[r2SCAN+rVV10] Bi2Sr3BaO (I4mm, #107): density = 6.06 g/cm³, energy above competing phases = -2 meV/atom, cohesive energy = 4.04 eV/atom
[r2SCAN meta-GGA] AlNi6W (P4/mmm, #123): density = 10.29 g/cm³, energy above competing phases = 67 meV/atom, cohesive energy = 5.12 eV/atom, states at Fermi level = 0.81 per eV per atom
[r2SCAN meta-GGA] B11 ZrAg (P4/nmm): density = 8.26 g/cm³, energy above competing phases = -27 meV/atom, cohesive energy = 4.40 eV/atom, states at Fermi level = 0.55 per eV per atom
[r2SCAN meta-GGA] AuCuSiO3 (Cm, #8), treated as non-magnetic: density = 6.82 g/cm³, cohesive energy = 4.85 eV/atom
[r2SCAN meta-GGA] Sr3Na2I8 (C2/m, #12): density = 3.74 g/cm³, energy above competing phases = 22 meV/atom, cohesive energy = 3.14 eV/atom
[r2SCAN meta-GGA] Co2Zr6N (P2_1/c, #14): density = 6.94 g/cm³, energy above competing phases = 39 meV/atom, cohesive energy = 5.94 eV/atom, states at Fermi level = 0.75 per eV per atom
[r2SCAN meta-GGA] AlSiCN (P3m1, #156): density = 3.25 g/cm³, cohesive energy = 6.10 eV/atom
[r2SCAN meta-GGA] thorium brannerite (Ti2ThO6): density = 6.07 g/cm³, cohesive energy = 7.21 eV/atom; vs experimental value: density = 6.13 g/cm³ (synthetic, calcined hydroxides, X-ray diffraction)
[r2SCAN meta-GGA] Sr6ScGaB6O18 (R-3, #148): density = 4.33 g/cm³, energy above competing phases = -11 meV/atom, cohesive energy = 6.35 eV/atom
[r2SCAN+rVV10] rock-salt YTe (Fm-3m, #225): density = 6.22 g/cm³, energy above competing phases = 35 meV/atom, cohesive energy = 4.97 eV/atom, states at Fermi level = 0.56 per eV per atom
[r2SCAN+rVV10] Ba3As4 (Fdd2, #43): density = 5.16 g/cm³, energy above competing phases = -26 meV/atom, cohesive energy = 3.92 eV/atom
[r2SCAN+rVV10] 2H-SnS2: density = 4.39 g/cm³, energy above competing phases = -86 meV/atom, cohesive energy = 3.73 eV/atom; vs experimental value: density = 4.5 g/cm³ (berndtite, synthetic), cohesive energy = 3.49 eV per atom (heats of formation)